Simulation summary

DFT (r2SCAN) gives monoclinic Sn3Si5C3Ge5 in Pm an average DOS within approximately ±0.4 eV of the Fermi level of 0.073 states/eV per atom.